DFT results

We ran DFT-r2SCAN on a (001)-cut slab of MnTe₂ (≈8-Å-thick layer) and found that its D(E) averaged from about 0.2 eV below to about 0.2 eV above E_F is 0.371 states/eV per atom, its spin polarization around the Fermi energy is 72.35 % and its largest local magnetic moment (spin contribution) is 3.647 μ_B. We ran PET-MAD-S 1.6 (machine-learned potential) on CuInSe₂ [#156] and found that its frequency of the lowest Γ-point optical mode (negative values denote imaginary frequencies) is 33.11 1/cm.